- AlGd3NiO7(11-20) slab in P63: the study of adsorption in HSE06 (starting from r2SCAN's structures) hybrid-DFT (HSE06) adsorption energy for *C 5.24 eV, E_ads of H2O (HSE06) -1.29 eV, HSE06 adsorption energy difference E_ads(C) − E_ads(H2O) 6.53 eV